Simulation summary

Q: What does r2SCAN meta-GGA give for Ca₃AlAsO₃ (space group P6₃/mmc, No. 194)?
A: The lowest optical-branch frequency at the BZ center (negative for an imaginary mode) is -198.0 cm⁻¹, the average electronic part of the relative permittivity is 5.441 and the long-wavelength index of refraction (isotropic average) is 2.333.